Calculated properties

MoCuAl4 [P4/mmm] by DFT (r2SCAN) -> c-axis resistivity scaling figure of merit (ρ0λ) 14.92 10⁻¹⁶ Ω m²
Ge1 Y1 Zr1 [P4/nmm] by DFT (r2SCAN) -> c-axis resistivity scaling figure of merit (ρ0λ) 43.80 10⁻¹⁶ Ω m²